| formula | system | theory | remark | initial-state O 1s binding energy relative to the average for oxygen in the defect-free film [eV] | O 1s BE shift (initial state only, same atom, defective minus pristine) [eV] |
|---|---|---|---|---|---|
| low-density amorphous InGaZnO4 (5.24 g/cm³) | O atom (bonded to 3 In; 3.52 Å from the defect) at an O vacancy holding one H (charge -1; as H on metal; the missing O was bonded to 2 In and 1 Zn; nearest metals In at 1.6 Å, In at 1.8 Å, Zn at 2.2 Å, Zn at 2.6 Å and In at 3.4 Å) | r2SCAN | not checked against measurements; a learned potential made the glass; metals trap two of the electrons, and in HSE06 such forms are almost never as stable as charge +1; without the cell's charged background, about 0.2 eV higher per unit of positive charge; with the core hole its sign may differ | -0.12 | 0.20 |
| amorphous In-Ga-Zn oxide (In:Ga:Zn = 1:1:4) | O atom (bonded to 2 In and 1 Zn; 3.92 Å from the defect) at interstitial H (charge +1; as a hydroxyl; nearest metals Zn at 2.3 Å, Zn at 2.4 Å, Zn at 2.5 Å, Zn at 2.6 Å and In at 2.7 Å) | r2SCAN | not checked against measurements; a learned potential made the glass; without the cell's charged background, about 0.2 eV higher per unit of positive charge; with the core hole its sign may differ | -0.12 | 0.14 |
| amorphous multicomponent oxide with In, Ga and Zn cations in a mole ratio of 5:1:3 | O atom (bonded to 2 In and 2 Zn; 3.25 Å from the defect) at interstitial H (charge -1; as H on metal; nearest metals In at 1.9 Å, In at 2.1 Å, Ga at 2.2 Å, Zn at 3.0 Å and Zn at 3.1 Å) | r2SCAN | not checked against measurements; a learned potential made the glass; usually not the lowest form at this charge; without the cell's charged background, about 0.2 eV higher per unit of positive charge; with the core hole its sign may differ | -0.16 | 0.00 |
| amorphous multicomponent oxide with In, Ga and Zn cations in a mole ratio of 1:1:2 | O atom (bonded to 1 Ga and 3 Zn; 3.28 Å from the defect) at interstitial H (charge -1; as H on metal; nearest metals Zn at 1.5 Å, In at 2.0 Å, In at 3.3 Å, Zn at 3.6 Å and In at 3.7 Å) | r2SCAN | not checked against measurements; a learned potential made the glass; usually not the lowest form at this charge; includes a lasting rearrangement of the glass; without the cell's charged background, about 0.2 eV higher per unit of positive charge; with the core hole its sign may differ | 0.01 | 0.18 |
| amorphous multicomponent oxide with In, Ga and Zn cations in a mole ratio of 2:1:1 | O atom (bonded to 2 Ga and 1 Zn; 3.20 Å from the defect) at interstitial H (charge -1; as a hydroxyl; nearest metals Ga at 2.4 Å, In at 2.5 Å, In at 2.6 Å, Zn at 2.7 Å and In at 3.0 Å) | r2SCAN | not checked against measurements; a learned potential made the glass; it may ionize in a larger cell; metals trap two of the electrons, and in HSE06 such forms are almost never as stable as charge +1; without the cell's charged background, about 0.2 eV higher per unit of positive charge; with the core hole its sign may differ | 0.30 | -0.05 |
| amorphous In-Ga mixed oxide with a molar In-to-Ga ratio of 1:1 | O atom (neighbours Ga at 1.83 Å (which has 4 O), In at 2.14 Å (4 O), In at 2.17 Å (6 O); 2.18 Å from the defect) at an O vacancy (charge +2; the missing O was bonded to 1 In and 2 Ga; nearest metals Ga at 2.3 Å, Ga at 2.3 Å, Ga at 2.6 Å, Ga at 2.8 Å and In at 3.1 Å) | r2SCAN | not checked against measurements; a learned potential made the glass; without the cell's charged background, about 0.2 eV higher per unit of positive charge; with the core hole its sign may differ | 0.52 | 0.51 |
| amorphous multicomponent oxide with In, Ga and Zn cations in a mole ratio of 3:2:1 | O atom (bonded to 3 In and 1 Ga; 2.60 Å from the defect) at an O vacancy (charge 0; the missing O was bonded to 2 In and 2 Ga; nearest metals In at 2.1 Å, In at 2.1 Å, Ga at 2.1 Å, Ga at 2.4 Å and In at 3.5 Å) | r2SCAN | not checked against measurements; a learned potential made the glass; with the core hole its sign may differ | 0.26 | 0.18 |
| amorphous In-Zn mixed oxide with a molar In-to-Zn ratio of 5:1 | O atom (bonded to 2 In and 1 Zn; 2.62 Å from the defect) at interstitial H (charge -1; as a hydroxyl; nearest metals Zn at 2.5 Å, In at 2.6 Å, In at 2.8 Å, In at 2.9 Å and In at 2.9 Å) | r2SCAN | not checked against measurements; a learned potential made the glass; it may ionize in a larger cell; metals trap two of the electrons, and in HSE06 such forms are almost never as stable as charge +1; includes a lasting rearrangement of the glass; without the cell's charged background, about 0.2 eV higher per unit of positive charge; with the core hole its sign may differ | -0.15 | 0.05 |
| amorphous In-Zn mixed oxide with a molar In-to-Zn ratio of 1:3 | O atom (bonded to 4 Zn; 3.18 Å from the defect) at an O vacancy holding one H (charge -1; as H on metal; the missing O was bonded to 1 In and 3 Zn; nearest metals Zn at 1.5 Å, Zn at 1.7 Å, Zn at 1.8 Å, Zn at 2.6 Å and Zn at 2.9 Å) | r2SCAN | not checked against measurements; a learned potential made the glass; metals trap two of the electrons, and in HSE06 such forms are almost never as stable as charge +1; without the cell's charged background, about 0.2 eV higher per unit of positive charge; with the core hole its sign may differ | 0.10 | 0.00 |
| amorphous In-Ga oxide (In:Ga = 3:1) | O atom (bonded to 3 In and 1 Ga; 2.62 Å from the defect) at an O vacancy (charge 0; the missing O was bonded to 1 In and 2 Ga; nearest metals Ga at 2.0 Å, In at 2.0 Å, Ga at 2.7 Å, Ga at 3.2 Å and In at 3.5 Å) | r2SCAN | not checked against measurements; a learned potential made the glass; with the core hole its sign may differ | 0.14 | -0.05 |
| amorphous multicomponent oxide with In, Ga and Zn cations in a mole ratio of 1:3:2 | O atom (bonded to 1 In, 1 Ga and 1 Zn; 2.79 Å from the defect) at an O vacancy holding one H (charge -1; as H on metal; the missing O was bonded to 2 Ga and 1 Zn; nearest metals Zn at 1.2 Å, Ga at 1.8 Å, Ga at 2.2 Å, Zn at 3.1 Å and Zn at 3.6 Å) | r2SCAN | not checked against measurements; a learned potential made the glass; metals trap two of the electrons, and in HSE06 such forms are almost never as stable as charge +1; includes a lasting rearrangement of the glass; without the cell's charged background, about 0.2 eV higher per unit of positive charge; with the core hole its sign may differ | -0.25 | -0.02 |
| amorphous In-Zn mixed oxide with a molar In-to-Zn ratio of 1:5 | O atom (bonded to 1 In and 3 Zn; 3.46 Å from the defect) at an O vacancy (charge +2; the missing O was bonded to 3 In and 2 Zn; nearest metals In at 2.5 Å, In at 2.5 Å, Zn at 2.5 Å, In at 2.6 Å and Zn at 2.7 Å) | r2SCAN | not checked against measurements; a learned potential made the glass; without the cell's charged background, about 0.2 eV higher per unit of positive charge; with the core hole its sign may differ | 0.59 | 0.45 |